Simulation summary

A neutral As-on-Al antisite (site 1 of 2) in Ga3Al4As7 (space group Imm2) (28-atom cell, from the pure elements) was studied in r2SCAN meta-GGA, where its formation enthalpy equals 2.72 eV.
Within MS0, CHf4N3 (space group #123) (remark: doubtful: it includes the strain energy of another functional's geometry) is found to have an E_form of -1.61 eV/atom.
As substituting for S (As(S)) (site 1 of 6) in Hf2S3Se (space group #156) (doped with 4.17% arsenic) was studied in DD-r2SCANH (remark: doubtful), where its total spin moment m_s of the cell equals 0.000 μB and its max. atomic spin moment m_s equals 0.000 μB.
Within r2SCAN meta-GGA, Ni substituting for Co in Mo2IrCo (space group P4/mmm) (1 in 8) is found to have a lattice parameter a of 2.699 Å, a c of 7.561 Å, an average of the 12 shortest interatomic distances from the doping site of 2.657 Å and a ΔV_atom/V_atom of 0.128 %.
Vanadium substituting for Al in FeSi-type AlPt (1 out of 32) was studied in r2SCAN meta-GGA, where its lattice parameter a equals 4.882 Å, its average of the 7 shortest interatomic distances from the doping site equals 2.602 Å and its ΔV_atom/V_atom equals 0.183 %.
Within LDA+U, a (0 0 1)-oriented surface of F8Ni2Pt (space group #12) (4.2 Å thick film) (remark: not the ground state; doubtful: it includes the strain energy of another functional's geometry) is found to have a γ_surf of 0.49 J/m².
Pd substituting for Al in Pt3Al (space group Pm-3m) (25% Pd) was studied in r2SCAN meta-GGA, where its density of states N(E) averaged over approximately E_F ± 0.4 eV equals 0.788 states/eV per atom.
A neutral Cd interstitial in CdSnCl6 (space group R-3) (32-atom cell, from the pure elements) was studied in r2SCAN meta-GGA, where its formation enthalpy equals -0.55 eV.
O substituting for N (O(N)) (site 4 of 6) in Hf3N6NbTa2 (space group #156) (1 out of 24) was studied in r2SCAN meta-GGA, where its density of states N(E) averaged over approximately E_F ± 0.4 eV equals 0.281 states/eV per atom.
Within DFT-LDA, a neutral S self-interstitial (S(i)) in MoSSe3W (space group #160) (supercell of 24 atoms) (remark: doubtful: the cell, or its vacuum, may be too small for this result) is found to have a theoretical gap between the highest occupied and lowest unoccupied levels of 0.142 eV.
The (101) surface of CrIr (space group P4/mmm) (10.7 Å film) was studied in vdW-DF (remark: doubtful: it includes the strain energy of another functional's geometry), where its γ_surf equals 2.34 J/m².
A neutral F vacancy (site 1 of 2) in Li2PtF6 (space group P42/mnm) (36-atom cell) was studied in N12, where its total spin moment m_s of the cell equals 1 μB and its max. atomic spin moment m_s equals 0.615 μB.
A (1 1 0)-oriented surface of PuRu (space group #221) (4.7 Å thick film) was studied in DFT-LDA (remark: doubtful), where its total magnetic moment per atom equals 2.20 μ_B/atom.
Within r2SCAN meta-GGA, VMo3 (space group Fm-3m) is found to have a cell volume per atom of 15.0 Å³/atom.
Within r2SCAN meta-GGA, a neutral Cu-on-W antisite in WPtCu (space group P4/nmm) (54-atom cell, from the pure elements) is found to have a formation enthalpy of 1.08 eV.
CN5Nb2Ti4 (space group #12) was studied in HSE06 hybrid DFT, where its theoretical band gap E_g equals 0.00 eV.